Calculated properties

At the r²SCAN level, TlKIn<sub>2</sub>O<sub>2</sub> (space group Cm, no. 8) shows a mean distance from the Tl site to its 3 nearest neighbours of 3.074 Å.